DFT results

Mo3Si (#223), W solute, chemical potentials bounded by the elemental phases or spontaneous vacancy formation, competing compounds not considered by r²SCAN (remark: this method missed its lab check; this route is in doubt) → equilibrium activation energy of diffusion by Mo vacancies, from its most stable site (Mo-rich) 5.48 eV, equilibrium activation energy of diffusion by Mo vacancies, from its most stable site (Si-rich) 5.04 eV